Computed values

| compound | space group | method | remark | bulk modulus K [GPa] |
|---|---|---|---|---|
| AgBa2 | I4/mmm | BLYP | doubtful: it relaxed to a cell whose proportions differ from the given one's by over 8% | 22 |
| Sc2TaTi3Fe6 | I4mm | DFT (PBEsol) | - | 186 |
| MgCdSeTe | R3m | DFT (PBEsol) | - | 42 |
| AgCuZn2 | P63/mmc | PET-MAD-S 1.6 (machine-learned potential) | - | 88 |
| LuSc3C2Cl4 | Pm | SevenNet-l3i5+D3(BJ) (machine-learned potential) | - | 37 |
| OsTaP | P-62m | PET-MAD-S 1.6 (machine-learned potential) | - | 256 |
| Ti3Mg2 | R-3m | EAM (force field) | - | 108 |
| Sn2PbBaF8 | Imm2 | DFT (PBEsol) | - | 43 |
| Ta3WCo2 | Fmm2 | DFT (PBEsol) | - | 260 |
| SiSbSe3 | R-3 | r2SCAN+D3(BJ) | - | 29 |
| Ni2SnIn | P4/mmm | DFT (PBEsol) | - | 131 |
| Al3PAs2 | I-4m2 | PBEsol+D3(BJ) | - | 81 |